1. H-terminated Si(001)-(2×1) stepped surface whose SB step edges are not rebonded, reaction SiHCl(g) + H* → SiH2Cl* (insertion in a surface bond) at a surface Si atom at a step's edge, 4.73 nm² surface cell: r2SCAN+rVV10 (remark: not checked against measurements) reactant adsorption energy (negative if bound) -0.82 eV, ΔE_rxn from the separated reactants to the product -2.41 eV